Calculated properties

| crystal | symmetry | functional | remark | net moment [μB/atom] |
|---|---|---|---|---|
| CoTmCsS₃ | Cmcm | r2SCAN+rVV10 | 4f moments left out | 0.00 |
| Cd₃MgBa₂As₄ | P-4m2 | HSE06+D3 | - | 0.00 |
| Ta₂MgB₆ | R-3m | DFT (r2SCAN) | - | 0.00 |
| Sm₃O₇P | C2/m | DFT (r2SCAN) | 4f moments left out | 0.00 |
| CdMgAs₄ | F222 | r2SCAN+rVV10 | - | 0.00 |
| TiNb3Zn | I4mm | DFT (r2SCAN) | - | 0.00 |
| Rh₂CoCu₃O₆ | C2/m | r2SCAN+U | - | 0.00 |
| HfTiSn2O6 | R3m | DFT (r2SCAN) | - | 0.00 |
| GaIn₃S₄ | P2₁/m | r2SCAN+rVV10 | - | 0.00 |
| AlCo₂Si₂ | P-4c2 | DFT (r2SCAN) | - | 0.19 |
| PON | I2₁2₁2₁ | hybrid DFT (HSE06) | - | 0.00 |
| BeCaSi | P6₃/mmc | r2SCAN+rVV10 | - | 0.00 |